When tetragonal ScVPt6 in P4/mmm is calculated with DFT-r2SCAN, the worst-axis resistivity scaling figure of merit ρ0 × λ is 28.2 ×10⁻¹⁶ Ω m². We ran r²SCAN+rVV10 shifted to the HSE06 gap on rhombohedral K2PbHgBr6 in R3 and found that its calculated absorption edge offset above Eg is 0.65 eV, its threshold energy for direct absorption of 10 per micrometer is 2.82 eV, its α_direct at λ = 589 nm is 0.00 per μm and its ideal PCE at 0.5 μm absorber thickness (direct transitions only) is 5.0 %. We ran DFT-r2SCAN on orthorhombic CaPtAu3 in Cmcm and found that its cell volume per atom is 20.2 Å³/atom. We ran DFT-r2SCAN on UFe2P2 in I4/mmm and found that its density of states at the Fermi level with spin-orbit coupling is 0.72 per eV per atom. We ran r²SCAN+rVV10 on monoclinic C14H12MnN2O6 in P21/c and found that its C 2p orbital occupancy per atom is 2.6, its occupied C 2p band center relative to the valence band maximum is -5.71 eV, its O 2p orbital occupancy per atom is 4.8 and its occupied O 2p band center relative to the valence band maximum is -5.19 eV. When trigonal Ti4Sn2BN in P-3m1 is calculated with DFT-r2SCAN, the B 2p orbital occupancy per atom is 2.7, the centre of gravity of the occupied B 2p states with respect to the Fermi energy is -2.12 eV, the N 2p orbital occupancy per atom is 4.1 and the centre of gravity of the occupied N 2p states with respect to the Fermi energy is -5.53 eV. When Ba2Pt4CuGe3 in P-4m2 is calculated with DFT-r2SCAN, the spectral position of the reflectivity minimum is 580 nm and the reflectivity at the dip wavelength is 46 %. When monoclinic TaMo2Se6 in C2/m is calculated with r²SCAN+rVV10, the distance between the nearest molybdenum and selenium atoms is 2.48 Å and the distance between the nearest tantalum and selenium atoms is 2.56 Å.